Calculated properties

PBE predicts that Pr2Mn2OsB5 [C2] has a lattice constant a of 10.44 Å, a lattice constant b of 3.995 Å, a lattice constant c of 7.776 Å and a β of the conventional cell of 123.9 °.

PBE+U predicts that CsVMoO<sub>6</sub> [Imma] has a formation energy of -2.23 eV/atom.

PBEsol gives CsSrCl<sub>3</sub> [Cmcm] (+1.5% (100) biaxial strain, out-of-plane dimension fixed) a hole mass (harmonic mean over directions) of 1.784 m_e, an energy relative to the unstrained cell of 1.026 meV/atom and a mean in-plane stress, positive in tension of 0.725 GPa.

PBE predicts that VCoNiSi<sub>6</sub> [I4mm] (+1% (001) biaxial strain) has a volume of 13.9 Å³/atom.

PET-MAD-S 1.6 (machine-learned potential) gives YSc<sub>2</sub>GaN<sub>4</sub> [C2/m] a volume of 11.8 Å³/atom.

PBEsol+U gives MnO<sub>2</sub> [P4<sub>2</sub>nm] (+3% (001) biaxial strain) a net magnetic moment of 0.00 μB/atom.

PBEsol predicts that ordered Si<sub>1.5</sub>Ge<sub>1.5</sub>N<sub>4</sub> [Cc] has a volume of 11.4 Å³/atom.

PBEsol predicts that YGaN<sub>2</sub> [R-3m] (keeping the YInN<sub>2</sub> lattice) has a lowest optical phonon at the zone centre (negative if imaginary) of -74.77 cm⁻¹.